monoclinic AlNiCo<sub>2</sub>NbTi (C2/m)
functional: SevenNet-l3i5 (machine-learned potential)
formation energy: -0.4 eV per atom

rhombohedral IrNaS<sub>2</sub> (R3m)
functional: DFT-LDA
hole mass (harmonic mean over directions): 0.948 m_e

InGa2Al2P5 (I-4m2)
functional: MS-B86bl
volume: 22 Å³ per atom

face-centered cubic palladium
functional: DFT-LDA
calculated band gap: 0.0 eV
lab value: band gap 0 eV (a metal, no gap)